r2SCAN+U gives MgPdV2O6 [C2/m] a ΔHf of -2.20 eV per atom.
r2SCAN+U predicts that MnFeIn2O6 [P-6m2, hexagonal] has a largest local moment of 3.86 Bohr magnetons, a μ_0M_s of 0.00 T and an energetic preference for ferromagnetism over the lowest-lying alternative ordering of -93 meV per magnetic atom.